DFT results

TlInSeCl6 [I-4] | PBEsol | volume 25.7 Å³/atom
Mo2RhNi [P4/mmm] | r2SCAN | bulk modulus 272 GPa